First-principles data

O-site N complexed with Si-site Sn in α-quartz silicon(IV) oxide (charge 0, spin 1/2, about C1 symmetry, nucleus: O with 2 Si at 1.60 Å, 2.64 Å from the atom with the most spin) was studied in HSE06, where its principal ¹⁷O hyperfine value (smallest in size) equals -1.96 MHz, its principal ¹⁷O hyperfine value (middle in size) equals -2.47 MHz, its principal ¹⁷O hyperfine value (largest in size) equals -6.62 MHz and its core-polarization part of the isotropic ¹⁷O hyperfine coupling equals 0.84 MHz.
A surface O atom (bonded to H and Ge, and to Si of the adsorbate; donating an H bond to Cl; level with the adsorbate-free surface's top heavy atom) beside reacted SiMe3Cl (split into C3H9Si (on O) and Cl (with no bond to the surface)) on Ge(100)(2×1) with 0.5 ML OH and 0.5 ML H paired on each dimer, with OH confined to one side of the row (coverage 0.78 per nm²) was studied in r²SCAN on r²SCAN+rVV10 geometries (remark: other products may be lower), where its Bader charge of O (ground state) equals -1.45 e and its Bader charge of O (with the core hole, counting its charge) equals -0.89 e.
Within HSE06, O-site N complexed with a H interstitial in zinc monoxide (ZnO) (charge +1, spin 1/2, about Cs symmetry, nucleus: Zn with 3 O at 1.89 to 1.91 Å, 1 H at 2.17 Å and 1 N at 2.30 Å, 2.3 Å from the atom with the most spin) (remark: the isotropic part lacks core polarization) is found to have a principal ⁶⁷Zn hyperfine value (smallest in size) of -25.8 MHz, a principal ⁶⁷Zn hyperfine value (middle in size) of -44.0 MHz and a principal ⁶⁷Zn hyperfine value (largest in size) of -45.5 MHz.
Within DD-PBE0, a-InGaZnO (In:Ga:Zn = 1:4:1) with one O atom replaced by N (at an O site originally bonded to Ga at 1.85 Å, Ga at 1.91 Å, Ga at 2.01 Å, Fermi level at the conduction band minimum, against ½N2 and ½O2) (remark: a learned potential made the glass; not checked against measurements, and a related check on crystals missed; one site in one model) is found to have a formation energy (charge +1) of 5.20 eV and a formation energy (charge -1) of 3.03 eV.
the gas-phase dissociative electron attachment e⁻ + GePhCl3 → GePhCl2⁻ + Cl was studied in B2GP-PLYP-D3(BJ)//ωB97X-D3(BJ) (remark: not checked against measurements), where its thermochemical threshold energy at 0 K equals 0.95 eV.
the gas-phase ion-pair formation e⁻ + HfCl3(NHtBu) → HfCl2(NHtBu)⁺ (rearranged) + Cl⁻ + e⁻ was studied in PBE0-D3(BJ)//ωB97X-D3(BJ) (remark: not checked against measurements), where its thermochemical threshold energy at 0 K equals 8.11 eV.
Within LC-ωPBE-D3(BJ)/SMD//B3LYP-D4, the aqueous cleavage of the Si-O bond of Si(OSiH3)2F-OSiH3 (a cluster model of SiO2) by water (helped by NH4⁺) (3 further explicit waters, etchant at 1 mol/L, associative path) (remark: this method missed its lab check) is found to have a Gibbs energy of the reactant complex relative to the separated reactants (25 °C) of 35.5 kJ/mol, a Gibbs energy of the first transition state relative to the separated reactants (Si-O forms, 25 °C) of 56.9 kJ/mol, a Gibbs energy of the first intermediate relative to the separated reactants (adduct, 25 °C) of 45.5 kJ/mol, a Gibbs energy of the second intermediate relative to the separated reactants (adduct, 25 °C) of 63.2 kJ/mol, a Gibbs energy of the third intermediate relative to the separated reactants (adduct, 25 °C) of 63.2 kJ/mol and a Gibbs energy of the product complex relative to the separated reactants (25 °C) of 34.9 kJ/mol.
self-trapped holes (peroxide, charge state +2) in amorphous In-Ga-O (In:Ga = 1:1) (mean over sites at the top of the valence band) was studied in HSE06 (remark: a learned potential made the glass; not checked against measurements, and a related check on crystals missed), where its transition level below conduction band (+2/0) equals 1.60 eV and its transition level above valence band (+2/0) equals 1.06 eV.
an O vacancy with added 2 H near the interface of amorphous Al2O3 on amorphous InGaZnO4 (1.5 Å into the amorphous InGaZnO4 from interface 1) was studied in HSE06 (remark: one site in one model; the passivant doesn't stay bonded at the defect), where its net spin moment (charge state +3) equals 1 μB and its largest Hirshfeld spin of one atom, on Ga (charge state +3) equals 0.35 μB.
Within PBE0-D3(BJ)//ωB97X-D3(BJ), the reaction CuCl(PF$_{3}$)(g) + e⁻ → CuCl(g) + PF$_{3}$⁻(g) (remark: not checked against measurements) is found to have a thermochemical threshold energy at 0 K of 1.82 eV.
the unimolecular decomposition of isolated PtO⁺ to Pt and O⁺ was studied in ωB97M-V//ωB97X-D3(BJ) (remark: not checked against measurements; includes a large, rough spin-orbit shift; may be wrong, to judge by measurements; a ground state's spin is unsure), where its dissociation energy at 0 K equals 7.83 eV.
the reaction Al(CH3)* + H* → Al* + CH4* on Al/Sc-terminated Al3Sc(111) was studied in harmonic transition-state theory on rev-vdW-DF2 (remark: this method missed its lab check on barriers), where its log10 of the forward rate constant in s⁻¹ (200 °C, per site at unit coverages) equals -8.7, its log10 of the forward rate constant in s⁻¹ (300 °C, per site at unit coverages) equals -4.9, its log10 of the forward rate constant in s⁻¹ (400 °C, per site at unit coverages) equals -2.2 and its log10 of the backward rate constant in s⁻¹ (300 °C, per site at unit coverages) equals -3.2.